Calculated properties

formula	space group	system	theory	result
TiNbAl2	P4/mmm	-	GGA-PBEsol	density of states within about 0.2 eV of the Fermi level 0.633 states/eV per atom; mean Fermi velocity 4.596 10⁵ m/s; shear modulus (Hill average) 60.28 GPa; Young's modulus (Hill average) 158.0 GPa; elastic constant C11 166.8 GPa; elastic constant C12 139.5 GPa
monoclinic La4Ga2Sn3Ge3	C2	-	r²SCAN	formation energy -0.71 eV per atom
Ga2ZnSnN4	Pm	-	MACE-MPA-0+D3(BJ) (machine-learned potential)	shear modulus (Hill average) 77.98 GPa; Young's modulus (Hill average) 200.2 GPa; Poisson's ratio (Hill average) 0.284; longitudinal speed of sound in a polycrystal 6.418 km/s; transverse speed of sound in a polycrystal 3.526 km/s; elastic Debye temperature 503.4 K
monoclinic Y2TeSeF2	C2/m	ε_biax = -0.5% in the (010) plane	r²SCAN	static dielectric constant 17.9
BaMgAg2Si	I-4m2	on the lattice of BaMgAg2Al	GGA-PBEsol	density of states within about 0.2 eV of the Fermi level 0.464 states/eV per atom; Drude plasma energy (mean over directions) 3.709 eV; Drude plasma energy (in the basal plane) 3.927 eV; Drude plasma energy (along c) 3.230 eV; resistivity times mean free path, ρλ (mean over directions) 21.13 10⁻¹⁶ Ω m²; resistivity times mean free path, ρλ (in the basal plane) 18.41 10⁻¹⁶ Ω m²
trigonal Cd2Ga2S5	P-3m1	-	rVV10	bulk modulus 46 GPa
orthorhombic Ta2AlCo5	C222	+1.2% axial strain in the [100] direction	optB86b-vdW	magnetic moment 0.23 μB per atom
Sr2AlVO6	Fm-3m	-	GGA-PBEsol	static dielectric constant 41.0